Calculated properties

At the WC level, Cd2HgMg2S4Se in Imm2 (remark: doubtful: it includes the strain energy of another functional's geometry) shows a formation energy of -0.79 eV per atom.